First-principles data

[r2SCAN] Zn2AgHf [No. 63]: Bader volume averaged over Hf sites = 16.0 Å3, Bader volume averaged over Ag sites = 20.1 Å3, Bader volume averaged over Zn sites = 15.4 Å3
[r2SCAN] CuRhY2 [No. 11]: ε2^inter(3 eV) = 13, ε2^inter(5 eV) = 5.7
[r2SCAN] AlWB4 [No. 71]: free-carrier plasma energy without interband screening = 5.99 eV, smallest principal Drude plasma energy ħω_p = 5.12 eV, percentage of solar radiation absorbed by an opaque slab = 45 %, T_vis of a 10 nm film = 36 %, hyperbolic window width = 0.00 eV, interband ε2 averaged over 800–2500 nm = 20
[r2SCAN+rVV10] TlRb4Br5 [No. 87]: hole effective mass in the ab plane = 31 mₑ, hole effective mass along the c axis = 0.43 mₑ